DFT results

compound	system	functional	remark	result
a-Si3N4 slab terminated by NH2 (4.3 nm⁻²) and NH (4.3 nm⁻²)	reaction N-H* + WCl5 → N-WCl4* + HCl, 1.16 nm² cell, gas at 10 Pa	transition-state theory on HSE06-D3(BJ)//r2SCAN+rVV10	r2SCAN+rVV10 missed its lab check on sticking probabilities; includes a surface proton's move; its edge-sharing tetrahedra may be unusually reactive; one patch of a glass that a learned potential made; other bonds change too; the slab has a lower form	log10 of the net rate per site in s⁻¹, ignoring competing reactions (150 °C) 3.4; log10 of the net rate per site in s⁻¹, ignoring competing reactions (250 °C) 4.1; log10 of the net rate per site in s⁻¹, ignoring competing reactions (350 °C) 4.0; log10 of the net rate per site in s⁻¹, ignoring competing reactions (450 °C) 4.0
amorphous HfO2 with 6.7 OH/nm²	reaction O-H* + HfI4 → O-HfI3* + HI at a full inhibitor layer of ethanol (bound by EtOH + OH* → C2H5O* + H2O; 5.9 per nm²), 1.19 nm² cell, gas at 10 Pa	transition-state theory on r2SCAN+rVV10	not checked against measurements; a lower path may exist; an unconfirmed saddle; one patch of a glass that a learned potential made; the separated products may be too high; with estimated vibrations	log10 of the net rate per site in s⁻¹, ignoring competing reactions (150 °C) -2.6; log10 of the net rate per site in s⁻¹, ignoring competing reactions (250 °C) -2.5; log10 of the net rate per site in s⁻¹, ignoring competing reactions (350 °C) -2.4